Simulation summary

Formula	Space group	Functional	Remark	me* [m_e]
In8P3As4Sb	Pm	hybrid DFT (HSE06)	-	0.04
Cu2CdSiSe4	I-42m	DFT (r2SCAN)	-	0.11
Au2ZnIn2Se4S	Cm	HSE12s+SOC	-	0.07
ZrGeO4	Cmmm	DFT-LDA	-	0.37
Ag4TeSe	P4mm	DFT (r2SCAN)	-	0.22
Zn6S3Se2Te	P3m1	hybrid DFT (HSE06)	-	0.17
Cd2HgMgSe4	Pmm2	MS-B86bl	-	0.09
BeZn2CdSeTe3	Pm	AM05+U	-	0.13
SiGe3S4Se4	P1	DFT-LDA	-	0.71
AlNbO4	Cmmm	DFT-LDA	-	0.83
CdZrSeO6	P312	DFT (PBEsol)	-	0.34
Cs2CdSeS	Ima2	r2SCAN+D3(BJ)-ATM	-	0.29
MgLaNO	Pmc2_1	r2SCAN+D3(BJ)-ATM	-	0.38
ordered Sn0.2Si0.8C	Imm2	DFT (PBEsol)	-	0.29
SrMgS2O8	R-3	DFT (PBEsol)	-	0.48
ordered Mo0.5W0.5O3	Pma2	DFT (r2SCAN)	doubtful	0.42